DFT results

r²SCAN+rVV10 predicts that amorphous silver-silicon-selenium (6 at.% Ag, 25 at.% Si and 69 at.% Se) (remark: a learned potential made the glass) has a mass density of 4.047 g/cm3, an E-modulus of 20.9 GPa, an average coordination number Z of 2.75, a mean bond length ⟨d⟩ of 2.369 Å and a formation energy per atom of -0.273 eV per atom.
r²SCAN+rVV10 gives amorphous Ta27.5Al1.4O71 (remark: a learned potential made the glass) a mass density of 7.286 g/cm3, an E-modulus of 92.3 GPa, an average coordination number of the cations of 5.57, a mean bond length ⟨d⟩ of 1.948 Å and a formation energy per atom of -3.03 eV per atom.
DFT (r2SCAN) gives amorphous Si20.6Ca12.2Al9.3O38.8N19.1 (remark: a learned potential made the glass) a total dielectric constant (electronic + ionic) of 9.53.
r²SCAN with HSE06's shift predicts that amorphous Al42Hf36Y22 oxide (remark: a learned potential made the glass) has a theoretical optical gap E_opt from Tauc extrapolation of 5.80 eV and a refractive index n at λ = 633 nm of 1.919.
r²SCAN+rVV10 predicts that amorphous Hf29Ta2.3Si1.6O67.1 (remark: a learned potential made the glass) has a mass density of 9.110 g/cm3, an E-modulus of 141 GPa, an average coordination number of the cations of 6.21, a mean bond length ⟨d⟩ of 2.081 Å and a formation energy per atom of -3.63 eV per atom.
r²SCAN with HSE06's shift predicts that amorphous SiC:H (25 at.% Si, 55 at.% C and 20 at.% H, 2.339 g/cm3) (remark: a learned potential made the glass; this method failed a lab check: refractive index) has a refractive index n at λ = 633 nm of 2.582.
r²SCAN+rVV10 predicts that amorphous Sn23.9In6.8Al2.9Zn2.1O64.3 (remark: a learned potential made the glass) has a mass density of 6.477 g/cm3, an E-modulus of 127 GPa, an average coordination number of the cations of 5.75, a mean bond length ⟨d⟩ of 2.066 Å and a formation energy per atom of -1.86 eV per atom.
DFT (r2SCAN) gives amorphous Al32Y8O60 (remark: a learned potential made the glass) a total dielectric constant (electronic + ionic) of 9.72.
r²SCAN+rVV10 predicts that amorphous Nb26.3Hf2.6O71.1 (remark: a learned potential made the glass) has an average coordination number of the cations of 5.74, a mean bond length ⟨d⟩ of 1.977 Å and a formation energy per atom of -2.92 eV per atom.
DFT (r2SCAN) gives amorphous Zn18.7Ge10.8In7.5Ga4.6O58.4 (remark: a learned potential made the glass) a total dielectric constant (electronic + ionic) of 12.1.
hybrid DFT (HSE06) predicts that amorphous Si72Al17Sc11 oxynitride with 30% N (remark: a learned potential made the glass) has a theoretical gap with tail states of 4.36 eV.
DFT (r2SCAN) gives amorphous silicon-selenium-sulfur (15 at.% Si, 71 at.% Se and 14 at.% S) (remark: a learned potential made the glass) a total dielectric constant (electronic + ionic) of 6.44.